DFT results

Compound	Symmetry	Case	Theory	Gap of the paramagnet by DMFT on the frontier bands [eV]	Lasting local moment by DMFT on the frontier bands [μB]	Instantaneous local moment along one axis by DMFT on the frontier bands [μB]	experiment
TiOI	Pmmn	bands: r2scan, kelvin: 600	r2SCAN+DMFT on the frontier bands at 600 K, paramagnetic	1.5	1	1	-
NaLaTc2O6	Pmn21	kelvin: 600	PBEsol+DMFT on the frontier bands at 600 K, paramagnetic	1.5	2.9	2.9	-
VI<sub>3</sub> (vanadium triiodide)	P6<sub>3</sub>/mcm	kelvin: 600	PBEsol+DMFT on the frontier bands at 600 K, paramagnetic	0.00	1.9	1.97	VI3 (phase not stated): band gap 0.7 eV